DFT results

HSE06 gives the C_Si substitutional defect near the nitrided SiO₂/4H-SiC(112̄0) interface (site bonded to 3 C + 1 N, 4H-SiC region, 2.3 Å from interface 1) (remark: one site in one model) a net spin magnetic moment in charge state +1 of 1 μB, a nearest-neighbour distance of the C atom (C–N), q = +1 of 1.369 angstrom, an IAO partial charge on C (charge state +1) of 0.29 e and a highest Hirshfeld atomic spin density, on C, q = +1 of 0.55 μB.

HSE06 predicts that an O vacancy with added F near the interface of orthorhombic HfO2(100) on amorphous SiO2 (0.7 Å into the orthorhombic HfO2 from interface 1) (remark: one site in one model) has a net spin magnetic moment in charge state -1 of 0.00 μB, a nearest-neighbour distance of the F atom (F–Hf), q = -1 of 2.126 angstrom and an IAO partial charge on F (charge state -1) of -0.50 e.

HSE06 predicts that N3≡Ga• + SH near the polar-face Si₃N₄/GaN interface (at a depth of 0.6 Å in GaN, measured from interface 1 between its Ga face (0001) and Si₃N₄) (remark: one site in one model) has a net spin magnetic moment in charge state +1 of 1 μB and a highest Hirshfeld atomic spin density, on N, q = +1 of 0.38 μB.

r²SCAN gives Y_i in a-Si:H ([H] = 10 at.%) (charge state q = +1, lowest-energy site per supercell, averaged over supercells) (remark: a learned potential made the glass) a total spin moment M_tot of 0.0 μB.

HSE06 predicts that an O vacancy with 2 neighboring O replaced by 2 N, near the a-Al₂O₃/a-InGaZnO₄ interface (5.1 Å deep in a-Al₂O₃, measured from interface 1) (remark: one site in one model; the defect moves or rebonds away from this site) has a net spin magnetic moment in charge state +5 of 1 μB and a highest Hirshfeld atomic spin density, on N, q = +5 of 0.53 μB.